{"formula": "ordered W₀.₇₅Mo₀.₂₅S₂", "sg": "Imm2, #44", "case": "neutral W-site vacancy (site 1 of 2), 24-atom simulation cell", "xc": "vdW-DF-cx", "remark": "doubtful: the moment doesn't fit the electron count, so bands are partly filled on this k-mesh", "net spin magnetic moment per cell [μB]": 1.719, "maximum spin magnetic moment on a single atom [μB]": 0.294}
{"formula": "ordered Mg₀.₂₅Zn₀.₇₅S", "sg": "P3m1, #156", "case": "As substituting for S (site 2 of 4), dopant: As, 6.25%", "xc": "PBEsol", "remark": "doubtful: the moment doesn't fit the electron count, so bands are partly filled on this k-mesh", "net spin magnetic moment per cell [μB]": 0.557, "maximum spin magnetic moment on a single atom [μB]": 0.143}